According to PBEsol, FrKBrCl [P2/m] has a mean electronic relative permittivity of 2.639 and a long-wavelength refractive index (mean over directions) of 1.624.
At the SOGGA level, Mg<sub>2</sub>Zn<sub>4</sub>Se<sub>5</sub>Te [P3] shows a mean electron mass of 0.12 electron masses.
According to GFN1-xTB (tight binding), B1 titanium(IV) carbide (+1.5% axial strain in the [110] direction) has a lowest optical phonon at the zone centre (negative if imaginary) of 358.9 cm⁻¹.
According to r²SCAN+D3(BJ), Ga<sub>2</sub>BiSbSe<sub>4</sub>Te<sub>2</sub> [Cm] has a lowest optical phonon at the zone centre (negative if imaginary) of 23.64 cm⁻¹.